Calculated properties

r²SCAN+rVV10 gives Zr2RhIrBi2 in P-4m2 a density of 11.33 g/cm³, an energy above competing phases of 0 meV/atom and a cohesive energy of 5.89 eV/atom.

DFT-PBEsol gives Rh2IrPt4Cu2 in I4mm a formation energy of -0.06 eV/atom.

DFT-r2SCAN predicts that RhIrB2 in P-6m2 has a volume of 10.3 Å³/atom.

DFT-r2SCAN gives delafossite YCuO2 in R-3m a density of 5.00 g/cm³, an energy above competing phases of 19 meV/atom and a cohesive energy of 6.02 eV/atom.

DFT-r2SCAN predicts that BaTh(BO3)2 in R-3 has a formation energy of -3.24 eV/atom.

DFT-r2SCAN predicts that RbCd(CO3)F in P-6m2 has a density of 4.50 g/cm³, an energy above competing phases of 43 meV/atom and a cohesive energy of 4.58 eV/atom.

r²SCAN+rVV10 predicts that CdGaSbS4 in I-4 has a density of 4.38 g/cm³, an energy above competing phases of 201 meV/atom and a cohesive energy of 3.23 eV/atom.

a symmetry test for piezoelectricity gives norsethite BaMg(CO3)2 in R-3m a size of the longitudinal piezoelectric coefficient d along c of 0.0 pC/N, a largest coupling of a longitudinal thickness vibration of 0.0 %, a largest longitudinal piezoelectric strain coefficient of 0.0 pC/N, a largest longitudinal piezoelectric stress coefficient of 0.00 C/m², a largest longitudinal piezoelectric voltage coefficient of 0 mV m/N and a hydrostatic piezoelectric coefficient of 0.0 pC/N.

r²SCAN, for the best-conducting or the mean polarisation gives Heusler LuNi2Sn in Fm-3m an energy of the lowest plasmon for the best-conducting or the mean polarisation of 14.86 eV.

r²SCAN, from the optical spectrum predicts that Nb3Pd in Pm-3n has a plasma energy of the free electrons of 3.01 eV.

r²SCAN+rVV10 predicts that CsRbPdC2 in P-3m1 has a density of 4.23 g/cm³ and a cohesive energy of 4.32 eV/atom.

DFT-r2SCAN predicts that Li2MgSnTe4 in I-4 has a magnetic moment of 0.00 μB/atom.

DFT-HSE06 gives LiCa4Sb2N in I-4m2 a calculated band gap of 1.19 eV.

DFT-r2SCAN gives LiAlSnF6 in R3m a density of 3.85 g/cm³, an energy above competing phases of 58 meV/atom and a cohesive energy of 4.70 eV/atom.

DFT-r2SCAN predicts that UO2(SO4) in P31 has a static dielectric constant of 6.7.

DFT-r2SCAN predicts that AlSi7O5N7 in P1 has a formation energy of -1.97 eV/atom.

DFT-r2SCAN gives Sc2HfAs2Te in P63/mmc a density of 7.00 g/cm³, a cohesive energy of 5.16 eV/atom and a states at Fermi level of 0.28 per eV per atom.

DFT-HSE06 gives Ag2InGaSe4 in I-4 a magnetic moment of 0.00 μB/atom.

a learned potential, Reuss's bound at 300 K, on a structure that the potential relaxed and DFT didn't predicts that PdGe3P4 in I-42m has a Reuss bulk modulus at 300 K by a learned potential of 89 GPa.

DFT-HSE06 predicts that Cu2ZnSiS4 in Pmn21 has a calculated band gap of 2.64 eV. Experiment gives it a band gap of 2.97 eV (wurtz-stannite, 300 K, indirect).

DFT-r2SCAN predicts that CsVMoO6 in Ima2 has a magnetic moment of 0.00 μB/atom.

r²SCAN+rVV10 predicts that Li10AuN3 in Pmmm has a density of 2.98 g/cm³, an energy above competing phases of 40 meV/atom and a cohesive energy of 2.88 eV/atom.

DFT-r2SCAN predicts that Ta2MoC3 in P63/mmc has a volume of 10.8 Å³/atom.

DFT-PBEsol predicts that ThBeSi in P-6m2 has a magnetic moment of 0.00 μB/atom.